{"compound": "α-cristobalite SiO2(101) with 4.9 single silanols per nm²", "system": "band of the antisymmetric deformation of CH3 bonded to Si (4 modes per cell) at the reacting site after the step O-H* + SiMe3(NEt2) → O-SiMe2(NEt2)* + CH4, 1.6 nm² cell", "method": "r2SCAN+rVV10", "remark": "such values missed their lab check in r2SCAN+rVV10; the product may have lower forms", "harmonic wavenumber of the band's lowest mode [cm-1]": 1435, "harmonic wavenumber of the band's highest mode [cm-1]": 1451}